Simulation summary

* PbHfSr₂O₆ (space group P2₁/c, No. 14): SevenNet-0+D3(BJ) (machine-learned potential) polycrystalline shear modulus in the Voigt-Reuss-Hill approximation 65.09 GPa, polycrystalline Young's modulus (Hill) 167.8 GPa, VRH Poisson's ratio 0.289, aggregate compressional wave velocity V_P 5.355 km/s, polycrystalline transverse sound velocity 2.918 km/s, elastic-constant Debye temperature T_D 399.5 K
* K3H2Cl (space group P-3m1): GGA-PBEsol bulk modulus K 15 GPa